Calculated properties

We ran TM on Ag$_2$BrH$_6$IN$_2$ (Pm) and found that its calculated band gap is 2.11 eV.